DFT results

- Ir4 Mg1 Y1 (No. 216): r²SCAN+SOC mean atomic volume 17.2 Å3/atom
- Cu2 In2 Sb1 (No. 164): PBEsol mean atomic volume 20.3 Å3/atom
- Cu1 Mg2 N2 (No. 12): PBEsol (remark: without LO-TO splitting) top zone-centre optical mode 684 cm⁻¹
- Ni3 Rh1 Ta2 (No. 166): vdW-DF-C09 (remark: doubtful: the average over energy may be far from the value at the Fermi level itself, and can even change the other way) density of electronic states g(E) within roughly 0.2 eV on either side of the Fermi level 1.159 states/eV per atom
- ordered Ge0.25Si0.75C (No. 115), +3% axial strain along [001] at fixed cross-section: r2SCAN energy relative to the unstrained structure 11.61 meV/atom, σ (uniaxial, tension positive) 11.49 GPa
- Al1 Mo1 Ti3 W1 (No. 139): EAM (force field) (remark: doubtful: it relaxed to a cell whose proportions differ from the given one's by over 8%) mean atomic volume 16.9 Å3/atom
- Li3 Nb1 S3 Te1 (No. 160): LDA (remark: doubtful: it includes the strain energy of another functional's geometry) formation energy per atom -1.03 eV atom⁻¹
- Ti2AgCuGa2 (P-6m2), at 12 GPa: r²SCAN+SOC density of electronic states g(E) within roughly 0.2 eV on either side of the Fermi level 0.762 states/eV per atom